Simulation summary

r²SCAN gives Sr2RuIrO6 [R-3] a principal component of the electric field gradient at the ruthenium site of -0.50 ×10²¹ V/m².
r²SCAN gives monoclinic Rb2Au2Sn [C2/c] an Au quadrupolar coupling constant C_Q (absolute value) of 399 MHz and a position of the highest-frequency peak in the gold NQR spectrum of 203 MHz.
r²SCAN gives the 197Au Mössbauer spectrum of Ti6Rh5Au [Immm] an Au quadrupole splitting of 0.85 mm/s, a principal component of the electric field gradient at the gold site of 8.01 ×10²¹ V/m² and a (V_xx − V_yy)/V_zz at the Au site of 0.15.
GW (G0W0 from r2SCAN) predicts that monoclinic Cu2HgSiTeS3 [Cm] has a calculated E_g (direct) of 1.19 eV, a calculated band gap with SOC of 1.17 eV and a calculated lowest direct bandgap including spin-orbit interaction of 1.17 eV.
r²SCAN predicts that tetragonal Sr2Ir3AuGe4 [P-4m2] has an Au quadrupolar coupling constant C_Q (absolute value) of 231 MHz and a position of the highest-frequency peak in the gold NQR spectrum of 116 MHz.
r²SCAN gives tetragonal MnFe4B2P [I4/mcm] a minimum unscreened ħω_p over polarizations of 3.43 eV and a first (lowest) plasmon energy of 22.87 eV.
r²SCAN predicts that tetragonal Ti2OsPtSb2 [I-42d] has a principal component of the electric field gradient at the osmium site of 1.36 ×10²¹ V/m² and a (V_xx − V_yy)/V_zz at the Os site of 0.00.
r2SCAN with HSE06 band edges gives Si on Sn's site in BaSnSi3O9 [P-6c2] (in the growth that favours it most) an E_f(q = +1, E_F = E_VBM) of -0.34 eV and an E_f(q = 0, E_F = E_VBM) of 0.79 eV.